First-principles data

| crystal | system | method | remark | result |
|---|---|---|---|---|
| Al atom adsorbed on the Cu(111) surface | - | rev-vdW-DF2 | - | net adsorbate charge (Bader partitioning of the electron density) 0.80 e; work-function difference between the surface with and without the adsorbate, one adsorbate per 0.9 nm² -0.36 eV; highest adsorbate normal-mode frequency (harmonic approximation) 240 cm-1 |
| AlCl3 on hydroxyl-covered α-Al2O3 (0001) with μ1-OH and bridging OH densities of 5.1 and 5.1 nm⁻², respectively | coverage 0.73 × 10¹⁴ cm⁻², molecular state | r2SCAN+rVV10 | a bond of the surface opens | Bader net charge on the adsorbed molecule or its fragments 0.03 e; vacuum level shift ΔE_vac due to adsorption -0.73 eV |
| O3 adsorbed on α-cristobalite SiO2(101) with 4.9 Si-CH3 per nm² | coverage 0.61 × 10¹⁴ cm⁻², molecular state | r2SCAN+rVV10 | at best metastable, as a reacted form is lower in r2SCAN+rVV10 | Bader net charge on the adsorbed molecule or its fragments -0.04 e; vacuum level shift ΔE_vac due to adsorption -0.04 eV |
| Ta(CH3O)(NH) adsorbed on (10-11)-oriented ε-TaN terminated by nitrogen atoms | - | rev-vdW-DF2 | - | net adsorbate charge (Bader partitioning of the electron density) -0.18 e; work-function difference between the surface with and without the adsorbate, one adsorbate per 1.12 nm² -0.53 eV; highest adsorbate normal-mode frequency (harmonic approximation) 3344 cm-1 |
| SiC adsorbed on Ir(111) | - | rev-vdW-DF2 | - | net adsorbate charge (Bader partitioning of the electron density) 0.07 e; work-function difference between the surface with and without the adsorbate, one adsorbate per 1.03 nm² -0.20 eV; highest adsorbate normal-mode frequency (harmonic approximation) 680 cm-1 |
| AlN(0001) with NH2 on three of every four top Al atoms and NH3 on the fourth, with adsorbed PH3 | coverage 1.00 × 10¹⁴ cm⁻², molecular state | r2SCAN+rVV10 | the slab has an unscreened polarization field | Bader net charge on the adsorbed molecule or its fragments 0.00 e; vacuum level shift ΔE_vac due to adsorption -0.01 eV |
| BC adsorbed on the Rh (111) facet | - | rev-vdW-DF2 | - | net adsorbate charge (Bader partitioning of the electron density) -0.24 e; work-function difference between the surface with and without the adsorbate, one adsorbate per 1.01 nm² 0.08 eV; highest adsorbate normal-mode frequency (harmonic approximation) 996 cm-1 |
| ZnMe2 adsorbed on amorphous InGaZnO4 with 6.9 OH per nm² | coverage 0.86 per nm², intact | r2SCAN+rVV10 | one small patch, and a learned potential made the glass; the surface is metastable, as it has a lower form | Bader net charge on the adsorbed molecule or its fragments -0.01 e; vacuum level shift ΔE_vac due to adsorption 0.04 eV |
| Mo(CO)(NO) adsorbed on the Mo (321) facet | - | rev-vdW-DF2 | some starts fell apart, so it may be short-lived | net adsorbate charge (Bader partitioning of the electron density) -1.92 e; work-function difference between the surface with and without the adsorbate, one adsorbate per 1.11 nm² 0.43 eV; highest adsorbate normal-mode frequency (harmonic approximation) 1103 cm-1 |
| CCHCHCHCC adsorbed on the Ru (0001) facet | - | rev-vdW-DF2 | - | net adsorbate charge (Bader partitioning of the electron density) -1.14 e; work-function difference between the surface with and without the adsorbate, one adsorbate per 1.02 nm² -0.59 eV; highest adsorbate normal-mode frequency (harmonic approximation) 3072 cm-1 |
| TiI4 adsorbed on bare W(110) | coverage 0.88 per nm², intact | r2SCAN+rVV10 | partly dissociated, with a bond stretched by over 18%; at best metastable, as a reacted form is lower in r2SCAN+rVV10 | Bader net charge on the adsorbed molecule or its fragments -0.82 e; adsorbate-induced work function change -1.03 eV |
| adsorbed CHNH on Ni/Si-terminated NiSi(111) | - | rev-vdW-DF2 | - | net adsorbate charge (Bader partitioning of the electron density) -1.80 e; work-function difference between the surface with and without the adsorbate, one adsorbate per 1.16 nm² -0.40 eV; highest adsorbate normal-mode frequency (harmonic approximation) 3370 cm-1 |
| CH3N(C)CH2CO adsorbed on Ni(111) | - | rev-vdW-DF2 | - | net adsorbate charge (Bader partitioning of the electron density) -0.62 e; work-function difference between the surface with and without the adsorbate, one adsorbate per 0.85 nm² -1.21 eV; highest adsorbate normal-mode frequency (harmonic approximation) 3040 cm-1 |
| SiIOC(CH3)(CHC(CH3)(O)) adsorbed on Si-terminated NiSi2(111) | - | rev-vdW-DF2 | - | net adsorbate charge (Bader partitioning of the electron density) -1.19 e; work-function difference between the surface with and without the adsorbate, one adsorbate per 1.15 nm² -0.09 eV; highest adsorbate normal-mode frequency (harmonic approximation) 3062 cm-1 |
| AlCl3 on 4H-polytype SiC(000-1) whose top C atoms each carry one H | coverage 1.02 × 10¹⁴ cm⁻², molecular state | r2SCAN+rVV10 | - | Bader net charge on the adsorbed molecule or its fragments -0.01 e; vacuum level shift ΔE_vac due to adsorption 0.59 eV |
| AlMe3 adsorbed on Si(111), with one F on each top Si atom | coverage 0.87 per nm², intact | r2SCAN+rVV10 | an idealized termination | Bader net charge on the adsorbed molecule or its fragments 0.05 e; vacuum level shift ΔE_vac due to adsorption 0.25 eV |
| Si(nPr)(OMe)3 adsorbed on amorphous Si2N2O with 1.7 NH2, 3.4 OH and 3.4 NH per nm² | coverage 0.85 × 10¹⁴ cm⁻², molecular state | r2SCAN+rVV10 | one small patch, and a learned potential made the glass; the surface is metastable, as it has a lower form | Bader net charge on the adsorbed molecule or its fragments 0.01 e; vacuum level shift ΔE_vac due to adsorption -0.51 eV |
| TiCl4 adsorbed on bare tetragonal SrTiO3(001) with TiO2 termination | coverage 0.83 × 10¹⁴ cm⁻², molecular state | r2SCAN+rVV10 | partly dissociated, with a bond stretched by over 18%; the real surface's reconstruction is left out; at best metastable, as a reacted form is lower in r2SCAN+rVV10; a bond of the surface opens | Bader net charge on the adsorbed molecule or its fragments -0.24 e; vacuum level shift ΔE_vac due to adsorption 1.58 eV |
| SiMe3Cl adsorbed on bare wurtzite ZnO(10-10) | coverage 0.75 × 10¹⁴ cm⁻², molecular state | r2SCAN+rVV10 | at best metastable, as a reacted form is lower in r2SCAN+rVV10 | Bader net charge on the adsorbed molecule or its fragments 0.08 e; vacuum level shift ΔE_vac due to adsorption -0.86 eV |
| adsorbed CH3CHC(CH)CHCHCH on Si-terminated CoSi2(111) | - | rev-vdW-DF2 | - | net adsorbate charge (Bader partitioning of the electron density) -2.24 e; work-function difference between the surface with and without the adsorbate, one adsorbate per 1.12 nm² -0.56 eV; highest adsorbate normal-mode frequency (harmonic approximation) 3039 cm-1 |
| AlH3Cl/γ-TiAl(110) (Al-terminated) | - | rev-vdW-DF2 | a bond is so stretched that an adsorbate may be little more than its pieces | net adsorbate charge (Bader partitioning of the electron density) -1.78 e; work-function difference between the surface with and without the adsorbate, one adsorbate per 1.37 nm² 0.45 eV; highest adsorbate normal-mode frequency (harmonic approximation) 1327 cm-1 |
| Al(CH3CH(CH2)CH3)3I adsorbed on Al-terminated Al3Ta(110) | - | rev-vdW-DF2 | - | net adsorbate charge (Bader partitioning of the electron density) -0.87 e; work-function difference between the surface with and without the adsorbate, one adsorbate per 1.86 nm² 0.28 eV; highest adsorbate normal-mode frequency (harmonic approximation) 3003 cm-1 |
| TiCl4 adsorbed on Pt(111), with a quarter layer of O in fcc hollows (2×2) | coverage 0.94 per nm², intact | r2SCAN+rVV10 | the program warned about an electronic state; a bond of the surface opens | Bader net charge on the adsorbed molecule or its fragments 0.15 e; adsorbate-induced work function change 0.24 eV |
| AlMe2(OiPr) adsorbed on bare MgO(100) | coverage 0.71 per nm², intact | r2SCAN+rVV10 | - | Bader net charge on the adsorbed molecule or its fragments -0.08 e; vacuum level shift ΔE_vac due to adsorption 0.24 eV |
| TiCl4 adsorbed on bare Ta(110) | coverage 0.81 per nm², intact | r2SCAN+rVV10 | - | Bader net charge on the adsorbed molecule or its fragments -1.99 e; adsorbate-induced work function change -1.02 eV |
| cyclo[CH(SiI)CHCHCHCH]* on Ru/Si-terminated CsCl-type RuSi(110) | - | rev-vdW-DF2 | - | net adsorbate charge (Bader partitioning of the electron density) -0.05 e; work-function difference between the surface with and without the adsorbate, one adsorbate per 0.97 nm² -0.44 eV; highest adsorbate normal-mode frequency (harmonic approximation) 3101 cm-1 |
| H2O adsorbed on GaN(10-10) carrying a single NH2 on every top-layer Ga and a single H on every top-layer N | coverage 1.01 × 10¹⁴ cm⁻², molecular state | r2SCAN+rVV10 | - | Bader net charge on the adsorbed molecule or its fragments -0.07 e; vacuum level shift ΔE_vac due to adsorption -0.16 eV |
| Ta(NMe2)5 adsorbed on a free sheet of graphene | coverage 0.77 per nm², intact | r2SCAN+rVV10 | - | Bader net charge on the adsorbed molecule or its fragments 0.01 e; adsorbate-induced work function change -0.34 eV |
| CH2F2 adsorbed on hydroxylated monoclinic HfO2(-111), with 2.3 terminal OH and 2.3 bridging OH per nm² | coverage 0.76 per nm², intact | r2SCAN+rVV10 | - | Bader net charge on the adsorbed molecule or its fragments -0.01 e; vacuum level shift ΔE_vac due to adsorption -0.19 eV |
| Al(EtCp)Cl adsorbed on Al/Ni-terminated NiAl(110) | - | rev-vdW-DF2 | - | net adsorbate charge (Bader partitioning of the electron density) 0.16 e; work-function difference between the surface with and without the adsorbate, one adsorbate per 0.94 nm² -0.50 eV; highest adsorbate normal-mode frequency (harmonic approximation) 3133 cm-1 |
| CF2 adsorbed on bare hexagonal La2O3(0001) | coverage 0.83 per nm², intact | r2SCAN+rVV10 | at best metastable, as a reacted form is lower in r2SCAN+rVV10 | Bader net charge on the adsorbed molecule or its fragments -0.20 e; vacuum level shift ΔE_vac due to adsorption 0.74 eV |
| hexafluorobutadiene adsorbed on bare Cu2O(111) | coverage 0.81 × 10¹⁴ cm⁻², molecular state | r2SCAN+rVV10 | the surface is metastable, as it has a lower form; a bond of the surface opens | Bader net charge on the adsorbed molecule or its fragments 0.95 e; vacuum level shift ΔE_vac due to adsorption 0.50 eV |